{"formula": "ruthenium aluminide", "sg": "Pm-3m, no. 221", "case": "substrate-free layer, 0.75 nm thick, parallel to the (100) plane, thickness 5 atomic layers, two Al-terminated surfaces, plus an ordered top-side O adlayer, areal density 5.6 at./nm², T = 300 K, I ∥ [010]", "xc": "PBEsol on rescaled r2SCAN geometries", "remark": "not checked against measurements", "ballistic conductance per width [G₀/nm]": 5.52, "ballistic conductance per cross-sectional area [×10¹⁵ S/m²]": 0.575, "ratio to the bulk's ballistic conductance per area": 0.449, "ratio to the bulk's conductivity (at the same constant relaxation time)": 0.330, "ratio to the clean film's ballistic conductance (along the same crystal direction)": 1.13}
{"formula": "4H-silicon carbide", "case": "B–C defect pair (B(Si)–C(i)), 4H polytype, charge +1, Cs symmetry, local vibrational mode: the highest of 5, shared by the defect's B and C", "xc": "r2SCAN", "share of the mode's kinetic energy (on the defect's C)": 0.50, "share of the mode's kinetic energy (on the defect's B)": 0.47, "angle of the motion from the c axis (for the defect's C) [degrees]": 57}
{"formula": "the gas-phase reaction GeMe3Et → GeMe2Et + Me", "xc": "r2SCAN-D4//PBE0-D3(BJ)", "bond dissociation enthalpy at 298 K [kJ/mol]": 310.9}
{"formula": "pair of neutral Ca and Zr atoms in vacuum", "case": "lowest-lying state found, unrestricted orbitals", "xc": "scalar-relativistic r2SCAN", "remark": "spin-contaminated, so the true ground state's may differ", "net number of unpaired spins (2.2 Å apart)": 4, "net number of unpaired spins (2.4 Å apart)": 4, "net number of unpaired spins (2.6 Å apart)": 4}
{"formula": "H at the Σ9 (114)[1-10] symmetric tilt grain boundary in fcc Ir", "case": "one solute atom per 1.25 nm²", "xc": "r2SCAN", "remark": "this method missed its lab check", "segregation energy from an interstitial site in bulk Ir (negative if bound) (most stable site) [eV]": -0.80}
{"formula": "clean TiN(100) surface", "case": "bis(cyclopentadienyl)ruthenium adsorbed on a full inhibitor layer of 3-hexyne (bound by hexyne → C6H9* + ½ H2; 2.8 per nm²), 1.78 nm² of surface per supercell", "xc": "r2SCAN+rVV10", "remark": "not checked against measurements; its electronic state is in doubt", "molecular adsorption energy (negative if bound) [eV]": -0.67}
{"formula": "oxygen interstitial (O_i) in a-In-Ga-Zn-O with In:Ga:Zn = 2:3:1", "case": "at a site where it rests at charge 0 as a peroxide ion, with O bonded to In at 2.12 Å, In at 2.19 Å, and O bonded to Ga at 2.00 Å, Ga at 2.03 Å, Fermi level at the conduction band minimum, against ½O2", "xc": "HSE06", "remark": "a learned potential made the glass; not checked against measurements, and a related check on crystals missed; a single hole may be bound too weakly; one site in one model", "formation energy (charge -1) [eV]": 0.22}
{"formula": "ZB ZnO containing 58.3% magnesium (cation basis)", "case": "zero stress, one Mg28Zn20O48 special quasirandom structure (SQS)", "xc": "r2SCAN+rVV10", "effective coordination number of Zn": 4.0, "mean bond length of Zn [Å]": 1.975, "effective coordination number of Mg": 4.0, "mean bond length of Mg [Å]": 1.963, "effective coordination number of O": 4.0, "mean bond length of O [Å]": 1.968}
{"formula": "bare Co(0001) surface", "case": "Pt atom (in C7H10Pt; bonded to 3 C, and to 3 Co of the surface) of reacted Pt(MeCp)Me3 (split into C7H10Pt (on Co) and 2 × CH3 (on Co)), surface concentration Γ = 1.19 nm⁻²", "xc": "PBEsol ΔSCF on r2SCAN+rVV10 geometries", "remark": "its lab check passed, but had no case like this; its calibration, in a metal, may not carry over; other products may be lower; less sure for a transition metal in a compound", "core-level Pt 4f7/2 binding energy (from the Fermi level, calibrated to one measured line) [eV]": 71.29}
{"formula": "SiO2 on Si(001) (model 2)", "case": "Si atom (bonded to 2 O at 1.65 to 1.67 Å and 2 Si at 2.33 to 2.45 Å; 4.3 Å from the defect's centre; 0.4 Å into the amorphous SiO2 from the interface) at interstitial H (charge -1; 3.1 Å into the Si from the interface) in a stack", "xc": "HSE06 ΔSCF", "remark": "atoms' shifts narrowly missed their lab check; one small model of the interface; the frozen core made Si's shifts 12% too large in test molecules", "core-level Si 2p binding-energy shift (relative to the same atom without the defect) [eV]": -0.43}
{"formula": "the aqueous cleavage of the Si-As bond of SiH2(OH)-AsH2 (a cluster model of arsenic-doped silicon) by OH⁻", "case": "3 further explicit waters, etchant at 1 mol/L, associative path", "xc": "DLPNO-CCSD(T)/CBS//B3LYP-D4 plus ωB97M-V/SMD solvation", "remark": "this method missed its lab check", "Gibbs energy of the reactant complex relative to the separated reactants (25 °C) [kJ/mol]": -15.4, "Gibbs energy of the first transition state relative to the separated reactants (Si-O forms and H transfer, 25 °C) [kJ/mol]": 45.3, "Gibbs energy of the first intermediate relative to the separated reactants (adduct, 25 °C) [kJ/mol]": -2.3, "Gibbs energy of the second intermediate relative to the separated reactants (with the bond broken and a new group on the center, 25 °C) [kJ/mol]": -36.7, "Gibbs energy of the third transition state relative to the separated reactants (H transfer, 25 °C) [kJ/mol]": -15.1, "Gibbs energy of the product complex relative to the separated reactants (25 °C) [kJ/mol]": -73.8}
{"formula": "Si at the Σ17 (410)[001] symmetric tilt grain boundary in fcc Cu", "case": "substitutional (Cu replaced), solute loading 1.26 atoms per nm²", "xc": "r2SCAN + Landauer transport", "remark": "this method missed its lab check on pure metals' clean boundaries; may not be converged", "specific resistance added to the clean boundary's [fΩ m²]": 0.047, "specific resistance [fΩ m²]": 0.176, "mean electron reflection probability [%]": 16.6, "Landauer conductance per area [×10¹⁵ S/m²]": 0.9466}